| compound | symmetry | system | functional | result | experiment |
|---|---|---|---|---|---|
| Tl<sub>3</sub>In<sub>3</sub>SiS<sub>8</sub> | Cc, #9 | - | hybrid DFT (HSE06) | computed least direct gap 2.78 eV | - |
| Rb<sub>2</sub>FeSi<sub>3</sub>O<sub>9</sub> | P-1, #2 | - | r2SCAN+U | computed least direct gap 0.54 eV | - |
| orthorhombic lutetium tungstate | - | - | hybrid DFT (HSE06) | computed least direct gap 6.34 eV; computed band gap with spin-orbit coupling 6.27 eV; density 5.21 g/cm³; energy above competing phases -65 meV/atom | - |
| potassium lead tin germanide K<sub>4</sub>PbSnGe<sub>2</sub> | I-4, #82 | - | hybrid DFT (HSE06) | computed least direct gap 1.33 eV; computed band gap with spin-orbit coupling 1.16 eV | - |
| Sr<sub>2</sub>ZrSnSi<sub>2</sub>O<sub>10</sub> | Pna2<sub>1</sub>, #33 | - | hybrid DFT (HSE06) | computed least direct gap 5.58 eV; density 4.22 g/cm³; energy above competing phases 53 meV/atom | - |
| HgSc2S4 | Fd-3m | - | hybrid DFT (HSE06) | computed least direct gap 1.12 eV | - |
| CuHgBe<sub>2</sub>GaTe<sub>5</sub> | C222<sub>1</sub>, #20 | - | hybrid DFT (HSE06) | computed least direct gap 1.51 eV; computed band gap with spin-orbit coupling 1.19 eV | - |
| Ba2Bi2O5 | Pbam | - | HSEsol | computed least direct gap 1.75 eV; density 8.15 g/cm³; energy above competing phases 25 meV/atom | - |
| sodium thallium fluoride NaTlF<sub>2</sub> | Cmcm, #63 | non-spin-polarized | DFT (r2SCAN) | computed least direct gap 4.40 eV | - |
| CuTe<sub>2</sub>I | P2<sub>1</sub>/c, #14 | - | r2SCAN+D4 | computed least direct gap 0.99 eV | optical gap 1.2 eV (single crystal, 298 K, spectral reflectance) |
| LiAlSi<sub>2</sub>N<sub>4</sub> | Pmn2<sub>1</sub>, #31 | - | hybrid DFT (HSE06) | computed least direct gap 5.67 eV | - |
| BePdSe2 | P42/mmc | - | hybrid DFT (HSE06) | computed least direct gap 1.80 eV; computed band gap with spin-orbit coupling 1.12 eV | - |
| LiAgHgSnS4 | I-4 | - | hybrid DFT (HSE06) | computed least direct gap 1.89 eV; computed band gap with spin-orbit coupling 1.88 eV | - |
| AgCuMgSiTe<sub>3</sub>Se | Pc, #7 | - | hybrid DFT (HSE06) | computed least direct gap 1.95 eV | - |
| TiSnB<sub>2</sub>O<sub>3</sub>N<sub>2</sub> | P312, #149 | - | hybrid DFT (HSE06) | computed least direct gap 3.68 eV; computed band gap with spin-orbit coupling 3.27 eV | - |
| ScGeSe<sub>3</sub> | P-31m, #162 | - | r2SCAN+rVV10 | computed least direct gap 1.22 eV | - |
| strontium cerium oxide Sr<sub>3</sub>Ce<sub>2</sub>O<sub>6</sub> | C2/m, #12 | - | hybrid DFT (HSE06) | computed least direct gap 2.71 eV; computed band gap with spin-orbit coupling 2.61 eV | - |
| potassium titanium sulfide K<sub>2</sub>Ti<sub>2</sub>S<sub>5</sub> | C2/c, #15 | - | r2SCANh | computed least direct gap 2.33 eV; density 2.55 g/cm³; energy above competing phases 21 meV/atom | - |
| lithium beryllium oxide Li<sub>6</sub>Be<sub>2</sub>O<sub>5</sub> | P-1, #2 | - | DFT (r2SCAN) | computed least direct gap 5.84 eV | - |
| Y2AlSiSe4 | P-3m1 | - | hybrid DFT (HSE06) | computed least direct gap 1.67 eV; computed band gap with spin-orbit coupling 0.89 eV; density 4.00 g/cm³; energy above competing phases 86 meV/atom | - |
| CaYAlTiO6 | P-1 | - | hybrid DFT (HSE06) | computed least direct gap 4.97 eV; computed band gap with spin-orbit coupling 4.96 eV | - |
| Y2BiSbO7 | C2221 | - | hybrid DFT (HSE06) | computed least direct gap 4.29 eV | - |
| manganese titanium oxide MnTi<sub>2</sub>O<sub>6</sub> | Pbcn, #60 | - | hybrid DFT (HSE06) | computed least direct gap 3.10 eV | - |
| uranyl hydroxide | Pbca, #61 | - | hybrid DFT (HSE06) | computed least direct gap 4.74 eV | - |